Computed values

formula & symmetry & system & theory & result \\
\hline
Al$_{3}$Ga$_{2}$N$_{5}$ & R3m, rhombohedral & neutral Ga vacancy (V$_{Ga}$) (site 1 of 2), 40 atoms/cell & HSE06 & computed gap between the highest occupied and lowest unoccupied levels 1.004 eV; total spin magnetic moment of the cell 3 μB; largest single-site spin moment (m$_{max}$) 0.647 μB \\
ferroelectric LiTaO3 & R3c & Zn substituting for Ta, 1 in 8 & HSE06 & computed gap between the highest occupied and lowest unoccupied levels 2.170 eV; total spin magnetic moment of the cell 3 μB; largest single-site spin moment (m$_{max}$) 0.821 μB \\
Ga$_{6}$P$_{3}$As$_{2}$Sb & Pm, monoclinic & neutral As vacancy (V$_{As}$) (site 2 of 2), 24 atoms/cell & r²SCAN & computed gap between the highest occupied and lowest unoccupied levels 0.000 eV \\
MgHg2Zn3Te6 & P3m1 & neutral Te vacancy (site 5 of 6), 48-atom cell & optB86b-vdW & computed gap between the highest occupied and lowest unoccupied levels 0.000 eV \\